Computed values

SrZrO3 perovskite (2 Gd_Sr + 1 Sr vacancy per 8 f.u.), lowest-energy configuration found, zero stress, space group Pm, pseudocubic axes with a ≤ b ≤ c; r2SCAN+rVV10 (remark: not checked against measurements; includes local shifts around the defects); mean polar displacement of Zr along a 0.036 Å; mean polar displacement of Zr along b 0.000 Å; mean polar displacement of Zr along c 0.041 Å; ionic polarization from formal charges 12.3 μC/cm²